Calculated properties

PBEsol gives the (100) surface plane of CrNb2TaN2 [No. 129] (film 4.6 angstroms in thickness) an E_vac − EF of 3.95 eV. MACE-MPA-0 (machine-learned potential) predicts that BiMgBaH [No. 129] has a wavenumber of the lowest-lying optical phonon at the Brillouin zone centre (negative if imaginary) of 57.19 1/cm. HSE12 predicts that the (100) surface plane of IrMgGe [No. 129] (film 12.2 angstroms in thickness) has a calculated Eg of 0.00 eV. r²SCAN gives the (0001) surface of Cu4Al [P-3m1] (20.3 Å film) an average nearest-neighbor distance ⟨dNN⟩ of 2.531 angstrom, a slab thickness between the outermost nuclei of 18.32 angstrom and a minimum interatomic distance of 2.522 angstrom.